compound; space group; case; theory; result
TiCuB; Cmcm; -2.25% (001) biaxial strain, out-of-plane dimension fixed; MACE-MPA-0 (machine-learned potential); "strain energy per atom 14.77 meV atom⁻¹; average of the two in-plane principal stresses (tension taken as positive) -10.39 GPa"
ordered NbAs0.5P0.5; Pc; strained +3.6% in shear between [100] and [010]; HSE06; "strain energy per atom 6.285 meV atom⁻¹; τ 3.362 GPa"
ordered Mg0.5Cd0.5Se; P-4m2; -1.2% biaxial strain parallel to (001); WC; "strain energy per atom 1.128 meV atom⁻¹; average of the two in-plane principal stresses (tension taken as positive) -0.516 GPa"
Heusler NbCo2Al; -; +0.8% biaxial strain parallel to (001); MACE-MPA-0 (machine-learned potential); "strain energy per atom 0.782 meV atom⁻¹; average of the two in-plane principal stresses (tension taken as positive) 1.243 GPa"
AlB2P2As; I-4m2; +3% biaxial strain parallel to (100); r2SCAN+D4; "strain energy per atom 25.38 meV atom⁻¹; average of the two in-plane principal stresses (tension taken as positive) 8.705 GPa"
Mn2CoAl; F-43m; strained +4.5% in shear between [110] and [001]; r2SCAN; "strain energy per atom 9.718 meV atom⁻¹; τ 5.297 GPa"
CuAlS2; P6_3/mmc; ε_[11-20] = +2.4%, uniaxial; LDA; "strain energy per atom 3.160 meV atom⁻¹; uniaxial tensile stress (negative in compression) 2.325 GPa"
ZnS; P63mc; +1% uniaxial strain along [1-100]; r2SCAN+D3(BJ)-ATM; "strain energy per atom 0.599 meV atom⁻¹; uniaxial tensile stress (negative in compression) 1.014 GPa"
wurtzite BeO; P63mc; +3.6% shear strain between [11-20] and [0001]; r2SCAN; "strain energy per atom 4.084 meV atom⁻¹; τ 5.270 GPa"
Rb3CuI2; Immm; +0.5% biaxial strain parallel to (001); LDA+U; "strain energy per atom 0.148 meV atom⁻¹; average of the two in-plane principal stresses (tension taken as positive) 0.109 GPa"
wurtzite CdSe; P6_3mc; ε_[1-100] = -1%, uniaxial; BEEF-vdW; "strain energy per atom 0.429 meV atom⁻¹; uniaxial tensile stress (negative in compression) -0.370 GPa"
Hf2GeN4; I-42d; +2.4% uniaxial strain along [001], other dimensions held; PBEsol; "strain energy per atom 6.137 meV atom⁻¹; uniaxial tensile stress (negative in compression) 6.252 GPa"